rMS-RPBEl run on VNiAs in Pnma finished: near-Fermi-level density of states (DOS, window half-width ≈ 0.4 eV) = 0.785 states/eV per atom
PBEsol run on Ti2Co4InAl in P4/mmm finished: total magnetic moment per atom = 0.19 μB/atom
PBEsol run on Fe2MnPd in Fm-3m finished: mean magnitude of the group velocity on the Fermi surface = 1.816 10⁵ m/s, highest spin moment of any atom = 2.683 Bohr magnetons
r²SCAN run on TaPt5 in C2/m finished: Θ_D (elastic) = 292.1 K